Relaxed structures from a DFT study of a Si vacancy near the interface of SiO2 on relaxed Si0.75Ge0.25(001)

They can include metastable forms and reference structures, such as a clean host or a free molecule. Learned potentials proposed many of the starting structures, and made any amorphous part.

A periodic cell (Ge24H4O72Si111, charge -2), relaxed in r2SCAN:
211
Lattice="10.9898 0 0 0 10.9898 0 0.0872 0.6446 30.3031" pbc="T T T"
H 2.759 8.318 0.047
O 10.665 5.212 0.109
O 10.96 0.33 0.326
O 5.326 9.101 0.424
O 3.542 10.932 0.386
Ge 6.648 1.171 0.547
Ge 1.764 7.292 0.579
Si 4.733 4.693 0.719
Si 0.997 1.509 0.83
Si 6.604 6.26 0.757
Si 9.909 10.168 0.847
Si 9.53 4.347 0.891
Si 5.805 8.225 1.744
Si 2.781 0.381 1.816
Si 5.639 2.88 1.942
Si 2.924 5.674 1.921
Si 0.16 8.471 1.971
Si 8.243 0.19 2.088
Si 10.864 2.947 2.184
Si 8.254 5.642 2.276
Si 4.202 1.579 3.284
Si 1.49 4.301 3.29
Si 4.267 7.08 3.264
Si 6.987 9.64 3.305
Si 1.601 9.802 3.269
Si 9.742 7.112 3.358
Si 9.585 1.531 3.509
Si 6.984 4.123 3.483
Ge 5.557 11.078 4.642
Ge 0.125 0.112 4.7
Si 2.855 2.932 4.684
Ge 5.57 5.613 4.711
Ge 0.112 5.662 4.71
Si 2.921 8.428 4.681
Si 8.391 8.418 4.756
Si 8.332 2.882 4.915
Ge 1.511 1.539 6.11
Si 4.194 4.253 6.128
Ge 7.021 6.998 6.122
Ge 1.532 7.053 6.106
Si 4.232 9.745 6.122
Si 9.75 9.744 6.149
Ge 6.936 1.453 6.172
Si 9.747 4.279 6.167
Si 0.128 2.905 7.505
Si 5.561 2.881 7.513
Si 2.872 5.63 7.504
Si 8.394 5.63 7.541
Si 0.129 8.391 7.522
Si 5.613 8.387 7.484
Si 2.886 11.116 7.501
Si 8.38 11.093 7.518
Si 9.739 1.519 8.84
Si 6.988 4.24 8.849
Si 4.238 7.019 8.848
Si 4.223 1.502 8.885
Si 1.523 4.235 8.862
Si 9.764 7.013 8.896
Si 1.536 9.73 8.879
Si 7.016 9.712 8.854
Si 2.892 2.897 10.244
Si 8.385 2.886 10.191
Ge 5.592 5.622 10.243
Si 8.37 8.372 10.232
Ge 0.129 11.116 10.235
Ge 5.612 11.064 10.248
Ge 0.166 5.6 10.274
Si 2.916 8.37 10.267
Ge 7.032 1.521 11.611
Si 9.719 4.219 11.604
Si 9.74 9.713 11.599
Ge 1.543 1.521 11.671
Si 4.211 4.25 11.658
Ge 1.64 6.935 11.737
Ge 6.982 7.041 11.666
Si 4.304 9.643 11.702
Si 0.097 8.309 12.932
Si 0.102 2.916 13.006
Si 5.66 2.954 12.954
Si 8.323 5.55 12.953
Si 2.956 11.073 12.998
Si 8.419 11.115 12.968
Si 5.553 8.24 13.196
Si 3.05 5.578 13.254
Si 1.548 9.605 14.219
Si 4.315 1.578 14.293
Si 9.717 1.552 14.32
Si 9.684 6.928 14.272
Si 7.03 9.734 14.25
Si 1.469 4.235 14.407
Si 6.791 4.466 14.369
Ge 4.606 6.492 15.341
Si 8.26 3.015 15.524
Si 8.337 8.332 15.602
Ge 0.138 11.048 15.59
Si 2.828 2.805 15.706
Ge 5.72 11.145 15.657
Ge 0.099 5.71 15.812
Si 2.816 8.238 15.77
Ge 3.778 10.152 16.739
Si 2.031 0.806 16.8
Si 10.093 9.315 16.829
Si 4.021 4.491 16.912
Si 6.627 7.34 16.947
Si 7.064 1.657 16.964
Si 0.885 7.711 17.008
Ge 9.644 4.174 17.096
H 10.579 3.137 17.733
O 7.236 6.121 17.897
O 8.222 1.082 18.024
Si 5.375 2.863 18.075
O 6.297 8.502 18.114
O 3.015 5.006 18.182
H 3.993 9.953 18.229
O 9.671 9.853 18.349
O 1.823 0.708 18.472
O 4.196 1.806 18.561
Si 8.507 5.52 18.72
O 1.021 7.581 18.676
Si 8.779 10.986 19.07
O 9.554 6.688 19.239
Si 2.823 1.604 19.374
Si 2.125 4.53 19.434
O 0.621 5.101 19.378
O 6.001 3.269 19.531
O 1.981 2.954 19.558
Si 0.139 6.625 19.623
Si 6.433 9.08 19.603
O 7.476 10.297 19.746
O 7.93 4.901 20.129
O 9.678 0.701 20.247
O 4.993 9.608 20.176
Si 6.519 4.297 20.627
O 6.915 7.937 20.675
O 2.779 4.992 20.845
O 5.391 5.439 20.82
O 3.666 7.424 20.828
O 3.199 1.069 20.86
O 0.463 6.961 21.177
Si 4.149 8.871 21.344
Si 3.964 5.929 21.357
Si 10.29 11.327 21.695
O 2.856 9.691 21.834
O 0.888 0.564 21.882
O 6.723 3.493 22.02
O 10.04 9.752 21.957
Si 2.465 11.252 22.042
Si 6.696 8.004 22.276
O 5.213 8.615 22.57
Si 0.296 6.656 22.738
O 9.526 1.161 22.861
O 6.896 6.53 22.891
O 3.958 5.897 22.977
O 7.768 8.966 22.99
O 10.81 5.154 23.124
O 10.022 7.51 23.248
Si 9.363 8.959 23.175
O 2.983 0.642 23.533
Si 6.337 3.119 23.535
O 1.651 6.979 23.583
O 5.021 2.206 23.654
Si 9.069 1.866 24.234
O 7.516 2.239 24.174
Si 3.013 6.348 24.205
O 6.123 4.493 24.377
Si 6.986 5.864 24.357
O 9.941 3.182 24.477
Si 9.988 4.779 24.469
Si 3.955 1.414 24.567
O 8.519 5.44 24.606
O 9.642 9.573 24.61
O 2.733 5.058 25.126
O 3.792 7.426 25.136
O 3.068 2.487 25.379
O 6.4 6.941 25.43
O 9.271 0.947 25.546
O 4.667 11.459 25.695
O 10.813 5.251 25.773
Si 9.944 10.51 25.84
O 0.564 10.639 25.98
Si 3.162 3.894 26.146
Si 5.055 7.532 26.153
O 5.177 9.075 26.63
O 4.61 4.112 26.832
Si 4.467 10.49 26.996
O 9.342 9.847 27.189
O 2.871 10.303 27.202
O 2.176 3.873 27.401
Si 10.587 5.173 27.363
Si 1.381 10.865 27.359
O 4.836 6.635 27.486
O 1.288 1.436 27.702
O 9.097 5.694 27.727
O 10.724 3.649 27.945
Si 5.144 5.117 27.981
O 0.702 6.172 28.021
O 6.719 4.765 28.092
Si 1.173 2.944 28.232
O 5.036 11.065 28.422
O 0.623 10.015 28.509
Si 10.058 9.527 28.602
Si 7.962 5.458 28.849
O 10.121 7.978 29
O 4.465 4.938 29.44
Si 0.351 6.967 29.399
O 7.398 6.832 29.534
H 7.463 2.346 29.622
O 1.57 2.964 29.789
O 9.262 10.302 29.766
O 8.57 4.485 30.011
Si 5.093 11.196 30.072

A periodic cell (Ge24H4O72Si111, charge -2), relaxed in r2SCAN:
211
Lattice="10.9898 0 0 0 10.9898 0 0.0872 0.6446 30.3031" pbc="T T T"
H 2.736 8.366 0.027
O 10.679 5.223 0.108
O 10.928 0.377 0.317
O 5.311 9.15 0.43
O 3.53 10.983 0.378
Ge 6.629 1.229 0.549
Ge 1.746 7.341 0.571
Si 4.717 4.745 0.727
Si 6.588 6.309 0.745
Si 0.972 1.549 0.824
Si 9.88 10.211 0.835
Si 9.522 4.389 0.892
Si 5.79 8.274 1.749
Si 2.764 0.437 1.806
Si 2.91 5.74 1.927
Si 5.624 2.94 1.952
Si 0.141 8.527 1.963
Si 8.224 0.244 2.086
Si 10.852 2.994 2.187
Si 8.244 5.703 2.261
Si 4.175 1.644 3.282
Si 1.471 4.368 3.286
Si 4.249 7.156 3.274
Si 6.961 9.702 3.305
Si 1.575 9.869 3.262
Si 9.719 7.178 3.354
Si 9.563 1.591 3.511
Si 6.97 4.197 3.484
Ge 5.531 0.159 4.638
Ge 0.108 0.186 4.706
Si 2.836 3.01 4.682
Ge 0.092 5.733 4.705
Ge 5.554 5.692 4.716
Si 2.896 8.516 4.685
Si 8.368 8.488 4.753
Si 8.318 2.957 4.917
Ge 1.484 1.635 6.113
Si 4.169 4.342 6.127
Ge 1.504 7.138 6.098
Ge 7 7.081 6.132
Si 9.718 9.822 6.143
Si 4.191 9.852 6.135
Ge 6.904 1.535 6.164
Si 9.73 4.36 6.173
Si 8.351 0.191 7.508
Si 2.86 0.261 7.527
Si 0.111 3.001 7.528
Si 5.544 2.978 7.507
Si 2.838 5.718 7.501
Si 0.101 8.48 7.511
Si 5.565 8.471 7.475
Si 8.383 5.715 7.551
Si 9.71 1.605 8.841
Si 4.199 7.101 8.847
Si 6.957 9.813 8.824
Si 4.184 1.684 8.925
Si 6.982 4.311 8.85
Si 1.497 4.352 8.894
Si 9.753 7.105 8.901
Si 1.498 9.837 8.854
Ge 0.103 0.229 10.235
Si 8.377 2.967 10.219
Ge 5.562 5.679 10.22
Si 2.842 8.463 10.228
Si 8.318 8.47 10.178
Ge 5.57 11.198 10.212
Si 2.897 3.124 10.348
Ge 0.161 5.725 10.323
Si 9.646 9.82 11.543
Ge 6.994 1.603 11.618
Si 9.721 4.303 11.638
Ge 6.938 7.126 11.596
Si 4.237 9.778 11.597
Ge 1.518 1.662 11.656
Si 4.196 4.544 11.845
Ge 1.662 7.053 11.808
Si 10.966 8.4 12.836
Si 8.28 5.649 12.926
Si 2.877 11.151 12.95
Si 5.572 2.998 12.951
Si 5.357 8.255 13.01
Si 8.345 11.15 12.978
Si 0.167 3.06 13.07
Si 3.328 6.201 13.725
Si 1.349 9.75 14.114
Si 6.908 9.664 14.177
Si 4.273 1.57 14.294
Si 9.72 1.611 14.304
Si 6.876 4.376 14.349
Si 9.667 6.972 14.252
Si 1.624 4.397 14.483
Si 2.555 8.12 15.312
Ge 5.21 5.732 15.527
Si 8.271 2.956 15.588
Si 8.278 8.337 15.574
Ge 0.049 11.091 15.626
Ge 5.654 11.061 15.614
Si 2.824 2.739 15.767
Ge 11.029 5.674 15.802
Ge 3.704 9.869 16.511
Si 2.034 0.654 16.789
Si 10.054 9.285 16.808
Si 0.829 7.671 16.904
Si 7.087 1.498 16.951
Si 6.748 7.172 16.964
Ge 9.697 4.078 17.125
Si 4.214 4.162 17.056
H 10.696 3.042 17.653
O 8.314 0.92 17.925
O 7.413 6.046 17.958
H 3.876 9.442 17.965
O 6.242 8.31 18.081
Si 5.468 2.563 18.23
O 3.268 4.989 18.192
O 9.696 9.711 18.382
O 1.906 0.523 18.473
O 1.071 7.543 18.574
O 4.363 1.414 18.657
Si 8.632 5.386 18.796
Si 8.782 10.86 19.046
O 2.196 2.86 19.343
O 0.815 5.035 19.265
O 9.681 6.536 19.319
Si 2.914 1.425 19.357
Si 2.307 4.444 19.368
Si 6.388 8.964 19.544
Si 0.291 6.54 19.568
O 7.422 10.2 19.639
O 6.08 3.038 19.673
O 4.938 9.493 20.093
O 9.641 0.617 20.231
O 7.988 4.763 20.169
Si 6.576 4.173 20.678
O 6.906 7.876 20.66
O 2.871 4.833 20.838
O 5.446 5.327 20.79
O 3.688 7.311 20.846
O 3.16 1.023 20.905
O 0.629 6.845 21.129
Si 4.132 8.792 21.313
Si 4.023 5.814 21.355
Si 10.26 11.278 21.687
O 2.84 9.617 21.813
O 0.86 0.495 21.909
O 10.01 9.707 21.943
O 6.777 3.464 22.119
Si 2.44 11.175 22.065
Si 6.687 7.953 22.263
O 5.217 8.604 22.533
Si 0.369 6.581 22.689
O 9.483 1.14 22.826
O 6.833 6.478 22.892
O 4.005 5.792 22.974
O 7.785 8.87 22.998
O 10.857 5.095 23.111
O 10.08 7.445 23.14
Si 9.384 8.876 23.157
O 2.98 0.571 23.548
Si 6.34 3.077 23.613
O 1.702 6.918 23.561
O 4.996 2.197 23.685
Si 9.056 1.819 24.225
O 7.49 2.153 24.246
Si 3.06 6.289 24.188
Si 9.997 4.753 24.445
Si 6.992 5.843 24.369
O 9.9 3.156 24.457
O 6.156 4.455 24.46
Si 3.937 1.371 24.579
O 8.545 5.456 24.554
O 9.688 9.46 24.604
O 2.773 5.017 25.129
O 3.834 7.393 25.09
O 3.041 2.433 25.399
O 6.43 6.932 25.445
O 9.318 0.871 25.5
O 4.666 11.423 25.699
O 10.803 5.222 25.763
Si 9.973 10.433 25.817
O 0.589 10.572 25.98
Si 5.065 7.509 26.147
Si 3.152 3.847 26.16
O 5.155 9.048 26.651
O 4.586 4.042 26.882
Si 4.465 10.476 27.016
O 9.346 9.811 27.175
O 2.87 10.319 27.246
O 2.125 3.864 27.378
Si 10.559 5.183 27.353
Si 1.368 10.857 27.372
O 4.809 6.592 27.456
O 1.222 1.433 27.685
O 9.068 5.713 27.706
O 10.682 3.663 27.95
Si 5.123 5.091 27.993
O 0.668 6.194 28.006
O 6.702 4.763 28.104
Si 1.126 2.942 28.221
O 5.047 11.077 28.424
O 0.605 10.016 28.524
Si 10.038 9.532 28.609
Si 7.941 5.486 28.842
O 10.093 7.988 29.029
Si 0.342 6.985 29.395
O 4.444 4.958 29.456
O 7.366 6.864 29.512
H 7.441 2.403 29.623
O 1.547 2.979 29.77
O 9.239 10.336 29.751
O 8.562 4.532 30.012
Si 5.084 11.241 30.073

A periodic cell (Ge24H4O72Si111, charge -1, net moment 1 μB), relaxed in r2SCAN:
211
Lattice="10.9898 0 0 0 10.9898 0 0.0872 0.6446 30.3031" pbc="T T T"
O 10.667 5.219 0.121
H 2.759 8.326 0.056
O 10.957 0.336 0.33
O 5.318 9.108 0.433
O 3.537 10.938 0.391
Ge 6.643 1.175 0.545
Ge 1.762 7.299 0.578
Si 4.728 4.698 0.718
Si 0.991 1.516 0.831
Si 6.599 6.264 0.756
Si 9.904 10.173 0.842
Si 9.526 4.352 0.89
Si 5.801 8.227 1.745
Si 2.775 0.388 1.816
Si 5.635 2.884 1.94
Si 2.918 5.679 1.92
Si 0.155 8.476 1.967
Si 8.238 0.194 2.086
Si 10.857 2.951 2.187
Si 8.248 5.647 2.276
Si 4.198 1.584 3.283
Si 1.485 4.304 3.288
Si 4.262 7.081 3.267
Si 6.983 9.644 3.304
Si 1.594 9.806 3.267
Si 9.737 7.117 3.355
Si 9.579 1.533 3.508
Si 6.979 4.126 3.48
Ge 5.551 11.081 4.637
Ge 0.119 0.115 4.698
Si 2.85 2.936 4.681
Ge 5.565 5.614 4.711
Ge 0.106 5.666 4.705
Si 2.914 8.431 4.677
Si 8.387 8.422 4.753
Si 8.326 2.884 4.912
Ge 1.506 1.541 6.106
Si 4.189 4.253 6.127
Ge 7.018 7.002 6.117
Ge 1.524 7.057 6.101
Si 4.225 9.749 6.118
Si 9.745 9.747 6.147
Ge 6.93 1.455 6.166
Si 9.741 4.282 6.161
Si 0.12 2.907 7.498
Si 5.556 2.879 7.51
Si 2.866 5.634 7.496
Si 8.389 5.633 7.535
Si 0.123 8.394 7.519
Si 5.606 8.388 7.476
Si 2.878 11.118 7.498
Si 8.373 11.097 7.512
Si 9.733 1.521 8.834
Si 1.518 4.237 8.85
Si 6.981 4.242 8.838
Si 4.231 7.022 8.839
Si 7.009 9.713 8.843
Si 4.218 1.501 8.886
Si 9.758 7.015 8.892
Si 1.529 9.733 8.875
Si 2.881 2.9 10.236
Si 8.376 2.893 10.182
Ge 5.585 5.622 10.229
Si 8.363 8.379 10.223
Ge 0.122 11.119 10.229
Ge 5.602 11.052 10.243
Ge 0.166 5.603 10.262
Si 2.91 8.37 10.259
Ge 7.034 1.51 11.591
Si 9.727 4.214 11.587
Si 4.198 4.265 11.645
Ge 6.963 7.049 11.65
Si 9.73 9.717 11.59
Ge 1.536 1.525 11.66
Ge 1.631 6.941 11.727
Si 4.29 9.639 11.703
Si 5.601 2.905 12.916
Si 8.364 5.604 12.912
Si 0.088 8.316 12.923
Si 0.101 2.917 13.003
Si 2.943 11.077 12.99
Si 8.414 11.116 12.966
Si 3.021 5.57 13.25
Si 5.561 8.251 13.203
Si 6.974 4.272 14.219
Si 1.535 9.614 14.204
Si 9.747 1.522 14.317
Si 4.292 1.559 14.312
Si 9.698 6.944 14.291
Si 7.033 9.742 14.262
Si 1.458 4.228 14.419
Ge 4.539 6.581 15.265
Si 8.324 2.954 15.579
Si 8.352 8.353 15.611
Ge 0.154 11.036 15.602
Si 2.813 2.796 15.717
Ge 5.717 11.14 15.667
Ge 0.1 5.705 15.823
Si 2.785 8.278 15.762
Si 2.034 0.802 16.822
Si 10.102 9.318 16.846
Ge 3.783 10.156 16.755
Si 4.023 4.482 16.887
Si 6.654 7.356 16.945
Si 7.057 1.637 16.989
Si 0.878 7.702 17.018
Ge 9.669 4.175 17.13
H 10.604 3.133 17.753
O 7.252 6.115 17.868
O 8.227 1.071 18.031
Si 5.37 2.86 18.084
O 3.035 5.034 18.149
O 6.298 8.496 18.114
H 3.994 9.919 18.237
O 9.682 9.854 18.359
O 1.828 0.701 18.488
O 4.206 1.785 18.558
Si 8.507 5.525 18.731
O 1.026 7.591 18.679
Si 8.785 10.982 19.087
O 9.562 6.688 19.234
O 0.637 5.111 19.34
Si 2.831 1.609 19.382
Si 2.145 4.548 19.405
O 2.001 2.971 19.503
O 5.985 3.294 19.529
Si 0.147 6.626 19.629
Si 6.431 9.074 19.61
O 7.476 10.289 19.741
O 7.92 4.908 20.127
O 4.99 9.608 20.166
O 9.678 0.707 20.254
Si 6.506 4.313 20.637
O 6.915 7.934 20.677
O 2.792 4.998 20.816
O 5.391 5.467 20.816
O 3.653 7.437 20.828
O 3.197 1.101 20.873
O 0.472 6.94 21.179
Si 4.146 8.882 21.345
Si 3.959 5.943 21.357
Si 10.291 11.332 21.706
O 2.857 9.711 21.823
O 0.888 0.579 21.879
O 6.7 3.5 22.02
O 10.046 9.755 21.955
Si 2.464 11.269 22.051
Si 6.697 8.01 22.283
O 5.213 8.625 22.565
Si 0.292 6.649 22.747
O 9.522 1.163 22.866
O 6.894 6.538 22.897
O 3.944 5.896 22.972
O 7.77 8.977 22.985
O 10.808 5.148 23.131
O 10.01 7.504 23.228
Si 9.366 8.961 23.173
O 2.979 0.647 23.542
Si 6.325 3.127 23.542
O 1.645 6.982 23.589
O 5.006 2.22 23.664
Si 9.057 1.865 24.24
O 7.507 2.244 24.165
Si 3.008 6.349 24.21
O 6.12 4.503 24.381
Si 6.986 5.872 24.366
O 9.933 3.178 24.489
Si 9.985 4.774 24.479
Si 3.948 1.42 24.579
O 8.52 5.444 24.609
O 9.66 9.566 24.608
O 2.731 5.057 25.127
O 3.794 7.426 25.132
O 3.054 2.485 25.393
O 6.402 6.949 25.437
O 9.246 0.935 25.545
O 4.664 11.463 25.7
O 10.812 5.25 25.779
Si 9.939 10.508 25.841
O 0.556 10.659 25.986
Si 3.154 3.896 26.153
Si 5.053 7.536 26.157
O 5.17 9.078 26.634
O 4.604 4.11 26.836
Si 4.461 10.493 27
O 9.338 9.836 27.187
O 2.865 10.309 27.206
O 2.168 3.884 27.408
Si 10.584 5.176 27.367
Si 1.375 10.873 27.365
O 4.831 6.635 27.486
O 1.289 1.442 27.721
O 9.093 5.7 27.729
O 10.718 3.654 27.955
Si 5.139 5.118 27.981
O 0.696 6.177 28.027
O 6.714 4.767 28.096
Si 1.169 2.952 28.239
O 5.03 11.068 28.427
O 0.616 10.017 28.511
Si 10.052 9.528 28.602
Si 7.957 5.463 28.847
O 10.114 7.982 29.015
O 4.46 4.942 29.443
Si 0.346 6.971 29.403
O 7.393 6.836 29.535
H 7.462 2.355 29.626
O 1.566 2.978 29.798
O 9.256 10.309 29.763
O 8.567 4.492 30.013
Si 5.086 11.2 30.072

A periodic cell (Ge24H4O72Si111, charge -1, net moment 1 μB), relaxed in r2SCAN:
211
Lattice="10.9898 0 0 0 10.9898 0 0.0872 0.6446 30.3031" pbc="T T T"
H 2.748 8.325 0.043
O 10.648 5.227 0.125
O 10.947 0.354 0.312
O 5.306 9.11 0.427
O 3.524 10.939 0.384
Ge 6.627 1.184 0.542
Ge 1.748 7.301 0.566
Si 4.713 4.695 0.712
Si 6.587 6.259 0.743
Si 0.981 1.526 0.838
Si 9.894 10.183 0.809
Si 9.516 4.352 0.896
Si 5.788 8.225 1.735
Si 2.762 0.386 1.811
Si 5.618 2.888 1.939
Si 2.901 5.68 1.907
Si 0.137 8.483 1.946
Si 8.227 0.194 2.065
Si 10.842 2.953 2.195
Si 8.229 5.648 2.273
Si 4.18 1.587 3.277
Si 1.472 4.311 3.282
Si 4.243 7.082 3.253
Si 9.719 7.125 3.34
Si 6.97 9.648 3.288
Si 1.573 9.807 3.255
Si 9.556 1.532 3.5
Si 6.957 4.133 3.479
Ge 5.537 11.084 4.625
Ge 0.098 0.116 4.686
Si 2.832 2.941 4.675
Ge 5.536 5.619 4.703
Ge 0.087 5.673 4.692
Si 2.895 8.433 4.663
Si 8.368 8.428 4.742
Si 8.304 2.885 4.903
Ge 1.48 1.549 6.091
Si 4.166 4.258 6.123
Si 9.718 4.289 6.145
Ge 6.985 7.013 6.099
Ge 1.504 7.062 6.089
Si 4.204 9.755 6.1
Si 9.722 9.755 6.138
Ge 6.908 1.46 6.16
Si 0.091 2.911 7.485
Si 5.532 2.882 7.504
Si 2.836 5.638 7.491
Si 8.351 5.638 7.507
Si 0.102 8.4 7.502
Si 5.584 8.405 7.467
Si 2.855 11.125 7.476
Si 8.352 11.106 7.507
Si 9.709 1.53 8.832
Si 1.48 4.241 8.843
Si 6.963 4.243 8.828
Si 4.208 7.031 8.821
Si 6.981 9.735 8.843
Si 4.19 1.5 8.871
Si 9.708 7.029 8.851
Si 1.505 9.748 8.855
Si 2.847 2.891 10.216
Si 8.35 2.893 10.188
Ge 0.071 5.592 10.218
Ge 5.575 5.64 10.205
Si 2.887 8.39 10.232
Si 8.347 8.399 10.207
Ge 0.103 11.128 10.223
Ge 5.574 11.071 10.253
Ge 6.991 1.545 11.618
Si 9.678 4.218 11.614
Si 4.184 4.26 11.592
Ge 1.51 6.98 11.618
Ge 6.965 7.062 11.625
Si 9.7 9.744 11.591
Ge 1.516 1.522 11.669
Si 4.273 9.634 11.701
Si 8.301 5.598 12.943
Si 0.053 8.336 12.922
Si 0.078 2.92 13.011
Si 5.594 2.982 12.953
Si 2.826 5.54 13.018
Si 2.932 11.068 12.996
Si 8.376 11.127 12.974
Si 5.532 8.202 13.176
Si 1.552 9.574 14.215
Si 7.004 9.711 14.25
Si 4.296 1.568 14.292
Si 9.684 1.565 14.325
Si 6.757 4.508 14.346
Si 9.677 6.939 14.284
Si 1.446 4.24 14.43
Si 8.232 3.059 15.56
Ge 4.954 6.38 15.565
Si 8.362 8.364 15.621
Ge 0.143 11.056 15.588
Ge 5.716 11.138 15.65
Si 2.847 2.814 15.712
Si 2.851 8.148 15.73
Ge 0.09 5.722 15.827
Ge 3.786 10.101 16.71
Si 2.051 0.789 16.801
Si 10.127 9.325 16.85
Si 7.078 1.631 16.966
Si 4.094 4.439 16.953
Si 6.757 7.354 17.047
Si 0.92 7.71 17.016
Ge 9.668 4.171 17.129
H 10.615 3.103 17.689
O 8.283 1.052 17.962
O 7.338 6.129 17.973
Si 5.417 2.803 18.13
O 3.081 5.023 18.167
O 6.337 8.505 18.165
H 4 9.869 18.197
O 9.69 9.828 18.371
O 1.854 0.682 18.468
O 4.242 1.741 18.591
O 1.064 7.589 18.678
Si 8.587 5.498 18.803
Si 8.81 10.992 19.064
O 0.691 5.103 19.35
O 9.622 6.669 19.312
Si 2.847 1.576 19.384
Si 2.192 4.527 19.419
O 2.037 2.951 19.498
O 6.042 3.257 19.562
Si 0.218 6.62 19.65
Si 6.461 9.114 19.651
O 7.483 10.352 19.74
O 9.711 0.731 20.219
O 7.982 4.864 20.185
O 5.007 9.624 20.194
Si 6.55 4.289 20.666
O 6.97 7.998 20.733
O 2.851 4.972 20.825
O 5.442 5.455 20.819
O 3.711 7.426 20.839
O 3.179 1.067 20.88
O 0.578 6.93 21.192
Si 4.009 5.93 21.365
Si 4.168 8.879 21.367
Si 10.278 11.325 21.682
O 2.861 9.684 21.842
O 0.875 0.535 21.905
O 9.985 9.748 21.89
O 6.711 3.486 22.057
Si 2.455 11.24 22.066
Si 6.719 8.035 22.335
O 5.231 8.647 22.597
O 9.492 1.156 22.831
Si 0.336 6.644 22.752
O 6.89 6.545 22.916
O 3.973 5.889 22.98
O 10.848 5.143 23.138
O 7.79 8.97 23.09
O 10.031 7.494 23.176
Si 9.399 8.956 23.159
O 2.979 0.636 23.548
Si 6.325 3.121 23.576
O 1.671 6.982 23.619
O 4.991 2.235 23.693
Si 9.049 1.849 24.218
O 7.494 2.216 24.192
Si 3.038 6.339 24.221
O 6.145 4.502 24.41
Si 7.009 5.872 24.38
O 9.923 3.166 24.451
Si 10.004 4.761 24.469
Si 3.938 1.41 24.593
O 8.548 5.452 24.596
O 9.828 9.573 24.555
O 2.752 5.04 25.125
O 3.829 7.412 25.143
O 3.036 2.463 25.416
O 9.262 0.91 25.512
O 6.437 6.945 25.462
O 4.662 11.447 25.704
O 10.823 5.208 25.783
Si 10.002 10.511 25.814
O 0.604 10.72 26.005
Si 3.156 3.882 26.161
Si 5.08 7.526 26.173
O 5.195 9.069 26.652
O 4.61 4.087 26.838
Si 4.476 10.481 27.01
O 9.38 9.813 27.138
O 2.886 10.28 27.232
O 2.173 3.894 27.419
Si 10.585 5.146 27.371
Si 1.41 10.879 27.396
O 4.845 6.617 27.494
O 9.092 5.669 27.725
O 1.361 1.438 27.788
O 10.727 3.626 27.963
Si 5.142 5.096 27.984
O 0.687 6.159 28.03
O 6.714 4.739 28.102
Si 1.191 2.957 28.266
O 5.044 11.076 28.428
O 0.626 10.008 28.512
Si 10.06 9.523 28.575
Si 7.956 5.443 28.848
O 10.106 7.978 28.996
O 4.453 4.922 29.44
Si 0.333 6.966 29.397
O 7.39 6.821 29.526
H 7.435 2.362 29.617
O 9.257 10.321 29.721
O 1.57 3.017 29.828
O 8.565 4.479 30.018
Si 5.078 11.206 30.073
